* baddeleyite-type HfO2, barium–tungsten complex (Ba_Hf–W_Hf), charge -1, spin 1/2, about C1 symmetry, nucleus: O with 1 W at 2.11 Å and 3 Hf at 2.20 to 2.30 Å, 2.11 Å from the atom with the most spin: HSE (remark: the sign means little, as η is near 1) ¹⁷O quadrupole coupling constant -1.56 MHz, asymmetry of the EFG tensor 0.90
* alpha-Al2O3 (R-3c), F on O's site next to F on O's site, charge +1, spin 1/2, about C2 symmetry, nucleus: O with 4 Al at 1.80 to 1.99 Å, 1.8 Å from the atom with the most spin, mean of 2 alike, the higher in isotropic coupling's size of 2 such: r2SCAN on HSE06 geometries (remark: this charge is never the stable one) ¹⁷O quadrupole coupling constant 2.53 MHz, atomic spin population (Voronoi partitioning) 0.005 electrons
* monoclinic ZrO2, aluminum–fluorine complex (Al_Zr–F_i), charge -1, spin 1/2, about C1 symmetry, nucleus: O with 1 O at 2.07 Å and 3 Zr at 2.21 to 2.26 Å, part of the defect and with the most spin: r2SCAN on HSE06 geometries (remark: this charge is never the stable one) ¹⁷O quadrupole coupling constant -8.60 MHz, atomic spin population (Voronoi partitioning) 0.592 electrons
* ordered Hf0.5Zr0.5O2 (Pc, no. 7), carbon–lanthanum complex (C_O–La_Hf), polar orthorhombic phase, Hf and Zr in alternate (001) planes, charge 0, spin 1/2, on the O site with 2 Hf and 2 Zr at a mean 2.19 Å, about C1 symmetry, nucleus: O with 2 Hf at 2.13 to 2.24 Å and 2 Zr at 2.17 to 2.41 Å, 2.55 Å from the atom with the most spin: r2SCAN on HSE06 geometries (remark: this charge is never the stable one) ¹⁷O quadrupole coupling constant -1.09 MHz, atomic spin population (Voronoi partitioning) 0.045 electrons